Simulation summary

Within DFT-HSE06, Sn2Te3 (R-3m, rhombohedral) is found to have an electronic density of states near the Fermi level (within about 0.2 eV) of 0.490 states/eV per atom. TiNbMo6 (P4/mmm, tetragonal) was studied in SCAN, where its electronic density of states near the Fermi level (within about 0.2 eV) equals 0.582 states/eV per atom. Within DFT-PBEsol, ordered Al0.75In0.25Se (Pm-3m, cubic) (uniaxial strain ε = +1.6% along [110]) (remark: doubtful) is found to have an electronic density of states near the Fermi level (within about 0.2 eV) of 0.490 states/eV per atom. Within WC, BaSi2 (P6/mmm) is found to have an electronic density of states near the Fermi level (within about 0.2 eV) of 0.585 states/eV per atom and a mean Fermi speed of 5.667 10⁵ m/s. Gd3GaO (Pm-3m) (-3.6% uniaxial strain along [001]) was studied in PBEsol+U (remark: not the ground state), where its electronic density of states near the Fermi level (within about 0.2 eV) equals 0.499 states/eV per atom, its spin polarization ratio near the Fermi energy equals 28.52 %, its highest spin magnetic moment among all atomic sites equals 6.991 μB, its energy difference ΔE with respect to the unstrained lattice equals 13.40 meV per atom and its uniaxial stress (tension positive) equals -5.896 GPa. Within DFT-HSE06, L12 CrPd3 (Pm-3m, cubic) (remark: not the ground state) is found to have an electronic density of states near the Fermi level (within about 0.2 eV) of 1.003 states/eV per atom, a spin polarization ratio near the Fermi energy of 72.35 % and a highest spin magnetic moment among all atomic sites of 3.824 μB. LaScPt2Zn (I-4m2, tetragonal) (biaxial ε_∥ = -3%, (001) plane) was studied in DFT-PBEsol, where its electronic density of states near the Fermi level (within about 0.2 eV) equals 0.659 states/eV per atom, its energy difference ΔE with respect to the unstrained lattice equals 15.79 meV per atom and its direction-averaged in-plane stress σ_ip (positive for tension) equals -4.428 GPa. V4N2PAs (P-6m2, hexagonal) was studied in DFT-HSE06, where its electronic density of states near the Fermi level (within about 0.2 eV) equals 0.459 states/eV per atom. Within TASK, Sc2S (P63mc) is found to have an electronic density of states near the Fermi level (within about 0.2 eV) of 0.879 states/eV per atom. Within r²SCAN+rVV10, MgAl3O (Pm-3m, cubic) is found to have an electronic density of states near the Fermi level (within about 0.2 eV) of 0.792 states/eV per atom. Within DFT-r2SCAN, CaAgZn2 (R-3m) is found to have an electronic density of states near the Fermi level (within about 0.2 eV) of 0.429 states/eV per atom, a mean Fermi speed of 8.136 10⁵ m/s, a polarization-averaged intraband plasma energy of 6.453 eV, an intraband plasma energy for polarisation parallel to the basal plane of 7.147 eV, an intraband plasma frequency ω_p (E ∥ c) of 4.774 eV and a directionally averaged resistivity–mean free path product of 11.36 10⁻¹⁶ Ω m². WTiGe2 (P-6m2, hexagonal) was studied in DFT (LDA), where its electronic density of states near the Fermi level (within about 0.2 eV) equals 0.504 states/eV per atom and its mean Fermi speed equals 4.357 10⁵ m/s. Cu5Ag (F-43m) was studied in DFT-r2SCAN, where its electronic density of states near the Fermi level (within about 0.2 eV) equals 0.311 states/eV per atom, its polarization-averaged intraband plasma energy equals 7.107 eV and its directionally averaged resistivity–mean free path product equals 9.147 10⁻¹⁶ Ω m². TiHfSb (I4mm) (on the lattice of TiNbSb) was studied in DFT (LDA), where its electronic density of states near the Fermi level (within about 0.2 eV) equals 0.940 states/eV per atom and its mean Fermi speed equals 2.632 10⁵ m/s. LaFeMnSi2 (I-4m2, tetragonal) was studied in DFT-r2SCAN (remark: doubtful), where its electronic density of states near the Fermi level (within about 0.2 eV) equals 0.498 states/eV per atom, its spin polarization ratio near the Fermi energy equals 34.31 % and its highest spin magnetic moment among all atomic sites equals 3.555 μB. HfPdAgAl (F-43m, cubic) (external pressure of 5 GPa) was studied in DFT-PBEsol, where its electronic density of states near the Fermi level (within about 0.2 eV) equals 0.383 states/eV per atom and its mean Fermi speed equals 5.259 10⁵ m/s. Within DFT-r2SCAN, Zr2TiRh (P4/mmm, tetragonal) is found to have an electronic density of states near the Fermi level (within about 0.2 eV) of 1.233 states/eV per atom, a mean Fermi speed of 2.635 10⁵ m/s, a polarization-averaged intraband plasma energy of 3.968 eV, an intraband plasma energy for polarisation parallel to the basal plane of 4.211 eV, an intraband plasma frequency ω_p (E ∥ c) of 3.430 eV and a directionally averaged resistivity–mean free path product of 9.610 10⁻¹⁶ Ω m². TiPd2 (Immm, orthorhombic) was studied in DFT-r2SCAN, where its electronic density of states near the Fermi level (within about 0.2 eV) equals 0.484 states/eV per atom, its mean Fermi speed equals 4.115 10⁵ m/s, its polarization-averaged intraband plasma energy equals 4.381 eV and its directionally averaged resistivity–mean free path product equals 13.69 10⁻¹⁶ Ω m². SrRhAl4Si2 (P4/mmm) was studied in DFT-HSE06, where its electronic density of states near the Fermi level (within about 0.2 eV) equals 0.175 states/eV per atom. Within DFT-PBEsol, ScGeSb (P4/nmm) is found to have an electronic density of states near the Fermi level (within about 0.2 eV) of 0.638 states/eV per atom, a G_Hill of 57.71 GPa, a Hill Young's modulus E_H of 140.6 GPa, an elastic constant C11 of 149.9 GPa, an elastic constant C12 of 49.90 GPa and an elastic constant C13 of 52.03 GPa. Within DFT-PBEsol, TiNbVBi (I4/mmm, tetragonal) (biaxial ε_∥ = -0.5%, (100) plane) is found to have an electronic density of states near the Fermi level (within about 0.2 eV) of 0.755 states/eV per atom, an energy difference ΔE with respect to the unstrained lattice of 0.709 meV per atom and a direction-averaged in-plane stress σ_ip (positive for tension) of -1.231 GPa. ordered Sn0.25Si0.25Ge0.5 (Pm, monoclinic) (uniaxial strain ε = +2% along [010]) was studied in OFR2, where its electronic density of states near the Fermi level (within about 0.2 eV) equals 0.031 states/eV per atom, its energy difference ΔE with respect to the unstrained lattice equals 1.739 meV per atom and its uniaxial stress (tension positive) equals 1.988 GPa. RuRh (P-6m2, hexagonal) was studied in DFT-r2SCAN, where its electronic density of states near the Fermi level (within about 0.2 eV) equals 1.072 states/eV per atom, its mean Fermi speed equals 4.707 10⁵ m/s, its polarization-averaged intraband plasma energy equals 7.721 eV, its intraband plasma energy for polarisation parallel to the basal plane equals 7.964 eV, its intraband plasma frequency ω_p (E ∥ c) equals 7.210 eV and its directionally averaged resistivity–mean free path product equals 4.848 10⁻¹⁶ Ω m². In2SbSe (P4/mmm, tetragonal) was studied in DFT-PBEsol, where its electronic density of states near the Fermi level (within about 0.2 eV) equals 0.328 states/eV per atom and its mean Fermi speed equals 9.753 10⁵ m/s.